DFT results

Task: estimate the r²SCAN+U result for NiTeO4 in P2/c.
Answer: computed smallest direct band-gap energy Eg,dir 1.91 eV and computed electronic band gap Eg with SOC included 1.79 eV

Q: What does DFT-HSE06 give for ordered MgSe0.75S0.25 in R3m?
A: The computed smallest direct band-gap energy Eg,dir is 3.63 eV, the volumetric mass density is 2.98 g/cc and the energy above the convex hull of competing phases is 18 meV/atom.

Task: estimate the B3LYP result for Ag2CdSiTeS3 in Cm.
Answer: computed smallest direct band-gap energy Eg,dir 1.90 eV, computed electronic band gap Eg with SOC included 1.70 eV, volumetric mass density 4.64 g/cc and energy above the convex hull of competing phases 85 meV/atom

Task: estimate the DFT-HSE06 result for PbAl2O4 in Ama2.
Answer: computed smallest direct band-gap energy Eg,dir 5.26 eV and computed electronic band gap Eg with SOC included 5.00 eV

Task: estimate the DFT-HSE06 result for Na2MgSnTe4 in C2.
Answer: computed smallest direct band-gap energy Eg,dir 1.95 eV

Q: What does DFT-HSE06 give for IrSb2 in P21/c?
A: The computed smallest direct band-gap energy Eg,dir is 1.07 eV.

Q: What does DFT-HSE06 give for PbGa2Te2Se2 in Cccm?
A: The computed smallest direct band-gap energy Eg,dir is 1.98 eV.

Q: What does DFT-HSE06 give for Ga3O3(PO4) in R3m?
A: The computed smallest direct band-gap energy Eg,dir is 5.51 eV.

Task: estimate the r²SCANh result for SrO in P63/mmc.
Answer: computed smallest direct band-gap energy Eg,dir 3.78 eV and volumetric mass density 4.25 g/cc
When SrO (NaCl type, Fm-3m) is measured, the smallest direct gap is 5.79 eV (single crystal, 2 K, direct gap at X point). When SrO (rock-salt, Fm-3m) is measured, the density is 5.1 g/cm³.

Task: estimate the DFT-HSE06 result for NaCl-type CaTe.
Answer: computed smallest direct band-gap energy Eg,dir 3.53 eV

Task: estimate the DFT-HSE06 result for La2ThS5 in Pnma.
Answer: computed smallest direct band-gap energy Eg,dir 2.26 eV

Q: What does r²SCAN+U give for RaNi2F6 in P-31m?
A: The computed smallest direct band-gap energy Eg,dir is 5.30 eV.